Computed values

At the DD-PBE0 level, low-density amorphous InGaZnO4 (mass density 5.24 g/cm³) containing an H_i defect (N = 168 atoms, sample 4, E_F − E_CBM = 0, with respect to ½H2) (remark: a learned potential made the glass; not checked against measurements) shows a formation energy at the most stable site (charge +1) of -0.44 eV, a formation energy at the most stable site (charge -1, counting only the hydride at -1) of -0.12 eV and a formation energy at the most stable site (charge -1, as a hydroxyl beside two trapped electrons) of -0.86 eV.
At the r2SCAN+rVV10 level, tetrakis(dimethylamido)hafnium adsorbed on a full inhibitor layer of butyl(dimethylamino)dimethylsilane (bound by SiMe2(nBu)(NMe2) + H* → SiC6H15* + C2H7N; 2.1 per nm²), less one molecule per cell, on amorphous SiO2 with 4.1 OH per nm² (1.45 nm² cell) (remark: not checked against measurements; one patch of a glass that a learned potential made; the slab has a lower form) shows a molecular adsorption energy (negative if bound) of -1.12 eV.